Within rev-vdW-DF2, CH3 on CH3C-precovered Ir(111) (5.8 CH3C/nm²) (surface cell area 1.03 nm²) is found to have a d_min(C–Ir), adsorbate C to surface Ir of 2.14 Å and a d(C–H) in the adsorbate of 1.10 Å.